Simulation summary

Compound	Symmetry	Case	Theory	Density of states within about 0.2 eV of the Fermi level [states/eV per atom]	Spin polarisation near the Fermi level [%]	Largest spin moment on one atom [μB]
(110) Co<sub>2</sub>PdNi<sub>2</sub> surface	I4mm	7.1 Å thick	LDA	1.259	-72.63	1.894